Simulation summary

Within r2SCAN, a random alloy of Sr2Mg0.25Ca0.75WO6 (No. 87) (remark: The cell didn't keep the structure that is given, since the atoms of one kind of site moved 0.35 Å together, so its values are those of a distorted form) is found to have an E_form of -3.03 eV atom⁻¹. Pt1 Se4 Te1 (No. 12) was studied in r2SCAN+rVV10, where its E_form equals -0.17 eV atom⁻¹. FeH10C8O12 (P-1) was studied in r2SCAN+U+rVV10, where its E_form equals -0.86 eV atom⁻¹. Within r2SCAN, a random alloy of BaMg1.5Ag0.5Ge2 (I4/mmm) is found to have an E_form of -0.51 eV atom⁻¹. C1 O1 Ti4 (No. 109) was studied in r2SCAN, where its E_form equals -1.38 eV atom⁻¹. Within r2SCAN, a random alloy of In0.7Sc1.3Ge2O7 (No. 12) (remark: The cell didn't keep the structure that is given, since the atoms of one kind of site moved 0.09 Å together, so its values are those of a distorted form) is found to have an E_form of -2.44 eV atom⁻¹. Within r2SCAN+rVV10, P2 Se6 Ta1 (No. 146) is found to have an E_form of -0.32 eV atom⁻¹. A random alloy of Ga1.25Ag0.75O3 (C2/m) was studied in r2SCAN (remark: The cell didn't keep the structure that is given, since its atoms lie 0.31 Å (rms) from their sites and it was strained by 4%, so its values are those of a distorted form), where its E_form equals -1.18 eV atom⁻¹. A random alloy of ZnGe0.75Si0.25N2 (No. 33) was studied in r2SCAN, where its E_form equals -0.49 eV atom⁻¹. Within r2SCAN+rVV10, a random alloy of Ge0.743Pb0.257Te (No. 225) (remark: The cell didn't keep the structure that is given, since the atoms of one kind of site moved 0.17 Å together, so its values are those of a distorted form) is found to have an E_form of -0.13 eV atom⁻¹. Within r2SCAN, a random alloy of Y0.25La0.75PtAl (No. 62) is found to have an E_form of -1.15 eV atom⁻¹. A random alloy of RuGa0.767Al0.233 (No. 221) was studied in r2SCAN, where its E_form equals -0.42 eV atom⁻¹. Within r2SCAN+rVV10, a random alloy of GeSe0.219S1.781 (I-42d) is found to have an E_form of -0.39 eV atom⁻¹. Within r2SCAN, tetragonal PbTiO3 (P4mm) is found to have an E_form of -2.54 eV atom⁻¹. As measured, it has a formation enthalpy of -286.5 kcal/mol (distorted CaTiO3 type, 298 K). Within r2SCAN+rVV10, LiI·2H2O (No. 2) is found to have an E_form of -1.20 eV atom⁻¹. As measured, LiI(H2O)2 (phase not stated) has a formation enthalpy of -212.81 kcal/mol (298 K). Within r2SCAN+U, a random alloy of ZnCr1.5V0.5O4 (No. 227) is found to have an E_form of -2.28 eV atom⁻¹. Within r2SCAN+U, a random alloy of CaV0.25Al1.75O4 (Pnma) is found to have an E_form of -3.30 eV atom⁻¹. Within r2SCAN+U, a random alloy of YTi0.25Cr0.75O3 (Pnma) is found to have an E_form of -3.31 eV atom⁻¹. Mg1 N2 Zr1 (No. 141) was studied in r2SCAN, where its E_form equals -1.61 eV atom⁻¹. Within r2SCAN, a random alloy of Y5GeSn3 (No. 64) (remark: The cell didn't keep the structure that is given, since it was strained by 4%, so its values are those of a distorted form) is found to have an E_form of -0.90 eV atom⁻¹. Within r2SCAN+U, a random alloy of LuNi0.5Fe0.5O3 (Pnma) is found to have an E_form of -2.64 eV atom⁻¹. Within r2SCAN+rVV10, At4 Cs2 Zn1 (No. 11) is found to have an E_form of -1.15 eV atom⁻¹. Within r2SCAN, a random alloy of Nb0.25Ta1.75O5 (No. 15) is found to have an E_form of -3.06 eV atom⁻¹. Br8 K1 Ta1 Tl2 (No. 2) was studied in r2SCAN+rVV10, where its E_form equals -1.13 eV atom⁻¹. Within r2SCAN+U, a random alloy of CaMn0.25Mo0.75O3 (No. 62) is found to have an E_form of -2.63 eV atom⁻¹. A random alloy of Ni0.75Cu0.25O (Fm-3m) was studied in r2SCAN+U, where its E_form equals -1.08 eV atom⁻¹. Within r2SCAN, a random alloy of Ti3Al0.5Si0.5C2 (No. 194) is found to have an E_form of -0.91 eV atom⁻¹. Ti4N5 (I4/m) was studied in r2SCAN, where its E_form equals -1.73 eV atom⁻¹. A random alloy of Pd0.5Fe1.5MnAl (No. 107) was studied in r2SCAN, where its E_form equals -0.20 eV atom⁻¹. Ag1 Au1 Ce1 (No. 187) was studied in r2SCAN, where its E_form equals -0.54 eV atom⁻¹. Within r2SCAN, Cu12 Zr1 (No. 139) is found to have an E_form of -0.01 eV atom⁻¹. Within r2SCAN, a random alloy of Ta1.5Nb1.5B4 (No. 71) is found to have an E_form of -0.83 eV atom⁻¹.